compound & functional & remark & adsorption energy from the free atom, once it has entered or rearranged the surface [eV] \\
\hline
adsorbed Al monomer at a type-B step (triangular microfacet) on Mg(0001) & r²SCAN+rVV10 & this method missed its lab check on metal adatoms; one such structure, met by chance & -3.410 \\
single Ir adatom at a B step (with a triangular microfacet) of fcc Co(111) & RPBE & the same calculation in r2SCAN+rVV10 missed its lab check on metal adatoms; one such structure, met by chance & -6.117 \\
single N adatom on clean GaAs(110) & r²SCAN+rVV10 & not checked against measurements; one such structure, met by chance & -3.244 \\
single tungsten adatom on Al(111) whose surface layer is a quarter Mn & DFT (PBEsol) & the same calculation in r2SCAN+rVV10 missed its lab check on metal adatoms; the added element's arrangement is assumed; one such structure, met by chance & -9.135 \\
a single W adatom on Ta(110) with Ge in a quarter of its top layer & r²SCAN+rVV10 & this method missed its lab check on metal adatoms; the clean slab's structure differs between functionals; the added element's arrangement is assumed; one such structure, met by chance & -6.876 \\
W monomer on a monolayer of Au strained pseudomorphically to Ru(0001) & r²SCAN+rVV10 & this method missed its lab check on metal adatoms; functionals disagree on its spin; the added element's arrangement is assumed; one such structure, met by chance & -6.903 \\
adsorbed Ir monomer at a type-B step (triangular microfacet) on Pd(111) & DFT (PBEsol) & the same calculation in r2SCAN+rVV10 missed its lab check on metal adatoms; the program warned about an electronic state; one such structure, met by chance & -7.195 \\